crystal & space group & case & theory & remark & result \\
\hline
ordered Ge0.1875Si0.8125 & P1 & C_Ge (site 1 of 2), substitution level 1/6 & LDA & - & calculated largest gap near EF 0.398 eV; calculated energy gap between occupied and unoccupied states 0.398 eV \\
Zr3InC & Pm-3m & Vac_In^0, supercell size: 40 atoms & r2SCAN & - & mean radial shift ⟨Δr⟩ of the defect's first neighbours (negative if inward) 0.021 Å; maximum host-atom displacement 0.031 Å \\
wolframite InTaO4 & P2/c & Cu substituting for Ta, 1 in 4 & HSE06 & - & a 4.803 Å; lattice parameter b 5.728 Å; length of lattice vector c 5.130 Å; mean dopant-site bond length (CN = 6) 1.898 Å; relative change in volume per atom -2.596 % \\
Zr4GaC3 & P63/mmc & Vac_C^0 (site 1 of 2), 48-site supercell, all Δμ = 0 relative to the elemental phases & r2SCAN & - & ΔEf 2.04 eV \\
YMn2Ga4 (101) & I4/mmm & film thickness 8.0 Å & HSEsol & - & workfunction 4.51 eV \\
LaIrSbO6 & P312 & - & SCAN+rVV10 & - & highest spin moment of any atom 0.635 μ_B \\
Zr4Co & Ibam & (010) surface, 12.6 Å film & N12 & - & calculated bandgap 0.00 eV \\
ScAl2 & P63/mmc & Ta substituting for Sc, 1 in 12 & r²SCAN+SOC & - & density of states N(E) averaged over approximately EF ± 0.4 eV 0.505 states/eV per atom \\
CsCrTe2 & C2/m & - & PBEsol & - & magnetization M 0.75 Bohr magnetons per atom \\
SrCa2TeO6 & R-3 & F substituting for O, 1 in 18 & DD-r²SCANH & doubtful & calculated largest gap near EF 3.237 eV \\
Sc3FeGa3Sn2 (10-10) & P-62m & film thickness 12.0 Å & LDA & doubtful: it includes the strain energy of another functional's geometry & specific surface energy 1.20 J m-2 \\
Sc2SiSe & R-3m & - & r2SCAN & - & E_f -1.34 eV per atom \\
MoRu2Co (11-20) & P-6m2 & film thickness 4.0 Å & PET-OMat-S (machine-learned potential) & - & specific surface energy 2.58 J m-2 \\
YPdGa2Al4 & P4/mmm & - & MACE-MPA-0 (machine-learned potential) & - & cell volume per atom 18.5 A^3/atom \\
W2MoTe6 & P-6m2 & Cr_Mo, substitution level 1/4 & HSE06 & doubtful: it includes the strain energy of another functional's geometry & substitution energy E_sub 2.01 eV \\
Ba2TiRuO6 & I4/mmm & Vac_Ba^0, supercell size: 30 atoms & r2SCAN & - & density of states N(E) averaged over approximately EF ± 0.4 eV 0.132 states/eV per atom; spin polarization near EF -80.00 %; total magnetic moment per cell 8 μ_B; highest spin moment of any atom 1.526 μ_B \\